{"formula": "CuAu-ordered AlGaAs₂", "case": "cobalt interstitial, an ordered alloy", "xc": "r2SCAN with HSE06 band edges", "remark": "a lower state may be missing; a further charge may be stable", "highest stable defect charge state [e]": 1}